- CuAu-ordered GaAlAs2 (space group P-4m2), interstitial Ru, an ordered alloy, with the pure elements as reservoirs: rev-vdW-DF2 with HSE06 band edges (remark: a lower state may be missing; not checked against measurements) formation energy (E_F = E_g/2) 2.79 eV, most stable charge state with the Fermi level at midgap 1 e
- gas-phase ligand exchange ZnCl2 + Zn(C2H5)2 → Zn(C2H5)Cl + Zn(C2H5)Cl: PBE0-D3(BJ)//ωB97X-D3(BJ) (remark: not checked against measurements) heat of reaction ΔH at 298 K -38.2 kJ/mol
- reaction Mo((CH3)3CN)2(N(CH3)2)2* → Mo((CH3)3CN)(N(CH3)2)2* + (CH3)3CN* on Mo(110) precovered with 2.3 (CH3)3CN per nm², 1.75 nm² cell: rev-vdW-DF2 r(Mo···N) of the scissile bond in the transition structure 3.43 Å, rigid-slab imaginary frequency at the first-order saddle point, given as a positive number 103 cm-1, net Bader charge of the adsorbate at the transition state -1.32 e, zero-point energy contribution to the forward activation barrier 0.05 eV
- gas-phase dissociation BMe2I⁺ → BMe2 + I⁺: ωB97M-V//ωB97X-D3(BJ) (remark: not checked against measurements) dissociation energy D_0 4.93 eV